- hydroxylated wz-ZnO(0001) with 5.6 bridging OH per nm², reaction O-H* + WF6 → O-WF5* + HF (first ligand exchange), A = 1.08 nm² per surface cell: r²SCAN+rVV10 (remark: the polar slab has an unscreened field) length of the new W-O bond in the product 1.77 Å